Calculated properties

[r²SCAN ΔSCF on r²SCAN+rVV10 geometries] hydroxylated monoclinic HfO2(-111), with 2.3 terminal OH and 2.3 bridging OH per nm², F atom (bonded to C, and to Hf of the surface) of intact adsorbed hexafluoroacetylacetone (enol), coverage 0.76 per nm² (remark: its lab check passed, but had no case like this; at best metastable, as a reacted form is lower; a bond of the surface opens): binding energy Eb of the fluorine 1s level with respect to the vacuum level of the surface without adsorbates (calibrated to one measured line) = 693.04 eV
[r²SCAN ΔSCF on r²SCAN+rVV10 geometries] (101) surface of α-cristobalite SiO2 with a single-silanol density of 4.9 nm⁻², F atom (in F4HOW; bonded to W; one of 4 alike) of the adsorbed product of the step O-WF5* + H2O → O-WF4(OH)* + HF (earlier: WF6 binds at O-H and loses F as HF), coverage 0.61 per nm² (remark: its lab check passed, but had no case like this; the product may have lower forms; less sure, as electrons probably drifted into a level that the hole pulls down): binding energy Eb of the fluorine 1s level with respect to the vacuum level of the surface without adsorbates (calibrated to one measured line) = 691.31 eV